{"compound": "Li3Sr2NbN4", "space_group": "Pnnm", "method": "DFT (r2SCAN)", "polaron-renormalized electron effective mass [mₑ]": 1.4}
{"compound": "HoNiSb", "space_group": "F-43m", "method": "DFT (r2SCAN)", "polaron-renormalized electron effective mass [mₑ]": 0.71}
{"compound": "FeAs4", "space_group": "C2221", "method": "DFT (r2SCAN)", "polaron-renormalized electron effective mass [mₑ]": 1.0}